transition-state theory on PBE0-D3(BJ) run on gas-phase reaction Si(nPr)(OMe)3 + HF → Si(nPr)F(OMe)2 + MeOH (remark: not checked against measurements; the barrier from the reactants' complex may be much higher) finished: log10 of the rate per molecule in s⁻¹ under 100 Pa of the co-reactant (200 °C) = -3.8, log10 of the rate per molecule in s⁻¹ under 100 Pa of the co-reactant (300 °C) = -2.8, log10 of the rate per molecule in s⁻¹ under 100 Pa of the co-reactant (400 °C) = -2.1